Computed values

Task: estimate the PBE result for α-VSO5 (spins alternating (100) planes) (remark: doubtful: it includes the strain energy of another functional's geometry).
Answer: energy relative to the solution obtained from ferromagnetic initial spins -0.03 meV per V atom

Task: estimate the LAK result for Li2VSe2 (space group P-4m2) (no spin) (remark: doubtful: it includes the strain energy of another functional's geometry).
Answer: energy relative to the solution obtained from ferromagnetic initial spins 1572 meV per V atom

Q: What does PBE give for V2TaNbO8 (space group Immm) (no spin)?
A: The energy relative to the solution obtained from ferromagnetic initial spins is 407.4 meV per V atom.

Task: estimate the r2SCAN result for VNbO4 (space group P2_1) (no spin) (remark: doubtful: it includes the strain energy of another functional's geometry).
Answer: energy relative to the solution obtained from ferromagnetic initial spins 825.0 meV per V atom

Task: estimate the LDA+U result for rutile VO2 (space group P42/mnm) (no spin) (remark: doubtful: it includes the strain energy of another functional's geometry).
Answer: energy relative to the solution obtained from ferromagnetic initial spins 338.8 meV per V atom

Task: estimate the LDA (VWN) result for Ta2VO6 (space group P42/mnm) (spins alternating (001) planes) (remark: doubtful: it includes the strain energy of another functional's geometry).
Answer: energy relative to the solution obtained from ferromagnetic initial spins -55.93 meV per V atom